1. α-cristobalite SiO2(101) with a single-silanol density of 4.9 nm⁻², band of the antisymmetric Si-O stretch of O bonded to two Si (one mode per cell) at the reacting site after the step O-H* + Si(nPr)(OMe)3 → O-Si(OMe)3* + C3H8, slab model with a cell area of 1.6 nm²: r²SCAN+rVV10 (remark: such values missed their lab check in r2SCAN+rVV10; the product may have lower forms) harmonic wavenumber 1160 cm-1, harmonic wavenumber with D in place of H 1167 cm-1